First-principles data

tetragonal ZrPt5Zn4 (P4/mmm), (110) face, 4.1 Å thick film by HSE06 -> calculated electronic band gap 0.00 eV
CsCl-type FeSi, As incorporated on the Si sublattice, substituted fraction x = 1/16 by r2SCAN -> a-axis lattice constant 2.742 angstrom, ⟨dNN⟩ (dopant site, 8-fold coordination) 2.391 angstrom, change in average atomic volume 1.576 %
triclinic RhSi3As2 (P1), Pt incorporated on the Rh sublattice (site 2 of 2), substituted fraction x = 1/6 by HSE06 -> calculated energy gap between occupied and unoccupied states 0.000 eV
orthorhombic Ba3Ga2Ge2 (Immm), (010) face, 10.0 Å thick film by HSE06 -> calculated electronic band gap 0.00 eV